Simulation summary

- silicon carbodiimide nitride [Aea2, orthorhombic], Ga-for-C substitution: hybrid DFT (HSE06) (remark: this charge state isn't settled) distance from the Ga atom to its nearest neighbour, N (charge +2) 1.85 Å, displacement of the Ga atom from the lattice site (charge +2) 1.86 Å, distance from the Ga atom to its nearest neighbour, N (charge +1) 1.77 Å, displacement of the Ga atom from the lattice site (charge +1) 0.99 Å, distance from the Ga atom to its nearest neighbour, N (charge 0) 1.67 Å, displacement of the Ga atom from the lattice site (charge 0) 0.19 Å